{"compound": "hexagonal PtIr2Cu3", "space_group": "P-6m2, No. 187", "system": "(0001) in-plane biaxial strain of +1.5%", "method": "PBEsol", "remark": "without LO-TO splitting", "maximum zone-center phonon frequency (no LO-TO splitting) [1/cm]": 244}
{"compound": "TaS2IBr", "space_group": "P-1", "method": "r²SCAN+D3(BJ)", "remark": "without LO-TO splitting", "maximum zone-center phonon frequency (no LO-TO splitting) [1/cm]": 585}
{"compound": "orthorhombic Ga2AlPN2", "space_group": "Imm2, No. 44", "method": "LDA", "electronic DOS in a window of about ±0.2 eV centered on the Fermi energy [states/eV per atom]": 0.051}
{"compound": "tetragonal Ag2HgSnS4", "space_group": "I-42m, No. 121", "system": "uniaxial [001] strain of -0.5%", "method": "HSE06", "theoretical minimum direct energy gap [eV]": 1.004, "elastic strain energy [meV atom⁻¹]": 0.060, "uniaxial stress σ (positive in tension) [GPa]": -0.155, "lab value": "unstrained Ag2HgSnS4 (wurtzite-stannite, Pmn21): band gap = 1.32 eV"}
{"compound": "hexagonal Be2Zr", "space_group": "P6/mmm, No. 191", "method": "HSE06", "theoretical E_g [eV]": 0.00}
{"compound": "MnCu2Ga", "space_group": "P4/mmm", "method": "SevenNet-0 (machine-learned potential)", "remark": "not the ground state", "minimum optical phonon frequency ω_min at the Γ point (imaginary modes negative) [1/cm]": 120.3}
{"compound": "trigonal Mg3Cd3Se5Te", "space_group": "P3m1, No. 156", "method": "mBJ", "m_e* [m0]": 0.22}
{"compound": "LaHgSi", "space_group": "I41md", "method": "HSE06", "elastic constant C33 [GPa]": 170.8, "elastic constant C44 [GPa]": 51.42, "ν (Hill average)": 0.233, "speed of sound (longitudinal, polycrystalline) [km s⁻¹]": 4.259, "polycrystalline shear wave velocity [km s⁻¹]": 2.513, "elastic Debye temperature θ_D [K]": 284.5}